Calculated properties

[r2SCAN-D4//ωB97X-D3(BJ)] gas-phase dissociative ionization e⁻ + InH(NMe2)2 → In(NMe2)2 + H⁺ + 2 e⁻ (remark: not checked against measurements): 0 K thermochemical threshold energy = 16.31 eV
[B2GP-PLYP-D3(BJ)//ωB97X-D3(BJ)] gas-phase dissociative ionization e⁻ + Hf(tBu)(OMe)3 → Hf(tBu)(OMe)2⁺ + OCH3 + 2 e⁻ (remark: not checked against measurements): 0 K thermochemical threshold energy = 10.86 eV